First-principles data

Q: What does HSE06 give for tetragonal ordered GaP₀.₇₅Sb₀.₂₅ [I4̄2m, No. 121]?
A: The volume is 22.2 Å³/atom.

Task: estimate the SevenNet-0 (machine-learned potential) result for cubic Co₄FeZr [F4̄3m, No. 216].
Answer: volume 12.8 Å³/atom

Q: What does MACE-MPA-0 (machine-learned potential) give for tetragonal Ni₅Ag₄ [I4/mmm, No. 139]?
A: The volume is 14.1 Å³/atom.

Task: estimate the r2SCAN+D3(BJ)-ATM result for Ti2C [P-3m1].
Answer: volume 13.1 Å³/atom

Q: What does r2SCAN give for Cd5ZnSe4Te2 [P3m1]?
A: The volume is 29.9 Å³/atom.

Q: What does MACE-MPA-0 (machine-learned potential) give for orthorhombic BiSn₃InCu₃ [Pmm2, No. 25] (at a pressure of 4.5 GPa)?
A: The volume is 21.4 Å³/atom.

Task: estimate the rVV10 result for triclinic C₁₆H₁₀ZnN₄O₂ [P1̄, No. 2].
Answer: volume 9.9 Å³/atom

Task: estimate the rev-vdW-DF2 result for Pb3SnS4 [Pmm2] (+2.4% uniaxial strain along [010]).
Answer: volume 26.3 Å³/atom

Task: estimate the SevenNet-0 (machine-learned potential) result for tetragonal Bi₂Sr₅OS [P4/mmm, No. 123].
Answer: volume 32.0 Å³/atom

Q: What does PBEsol give for Cs2BaF4 [I4/mmm]?
A: The volume is 26.8 Å³/atom.

Task: estimate the PBEsol result for orthorhombic Zn₃Hg₂Se₄Te [Imm2, No. 44].
Answer: volume 26.0 Å³/atom

Task: estimate the r2SCAN result for rhombohedral NiVLa₂O₆ [R3̄, No. 148] (remark: not the ground state).
Answer: volume 11.8 Å³/atom

Q: What does PET-OMAD-S (machine-learned potential) give for monoclinic GaAlIn₈As₁₀ [Cm, No. 8] (-1% strain applied along the [010] axis)?
A: The volume is 27.0 Å³/atom.

Task: estimate the MS0 result for cubic CoPtZrHf [F4̄3m, No. 216].
Answer: volume 17.3 Å³/atom

Task: estimate the r2SCAN+rVV10 result for monoclinic WHfSe₄ [P2/m, No. 10].
Answer: volume 22.5 Å³/atom

Task: estimate the PBEsol result for HfTiSi [P4/nmm].
Answer: volume 16.7 Å³/atom